First-principles data

## NaAgCl2 [P2/m], neutral silver vacancy (site 2 of 2), 24 atoms per supercell, pure elements as reference
DFT (PBE) results
formation energy E_f: 0.75 eV

## CaPd2As2 [I4/mmm], neutral arsenic on the palladium site, 25-atom supercell
optB88-vdW results
DOS near E_F (about ±0.4 eV): 0.390 states/eV per atom